Calculations on Rb4Re2O9 in P1, triclinic (gap: G0W0, wavelength: 470, thickness: 500) with r²SCAN with independent particles and G0W0's gap, at long wavelengths yield a static refractive index in the independent-particle approximation of 1.72 and a long-wavelength birefringence in the independent-particle approximation of 0.076.
Calculations on Mg2Zr4Pt4Sn5 in R3m (temperature: 300) with Boltzmann equation in PET-MAD, on a structure that the potential relaxed and DFT didn't (remark: without scattering by electrons) yield a κ_lat along the b axis at 300 K from the phonon Boltzmann equation with a machine-learned potential of 3.27 W/mK and a κ_ph ∥ c (300 K, BTE, ML potential) of 2.14 W/mK.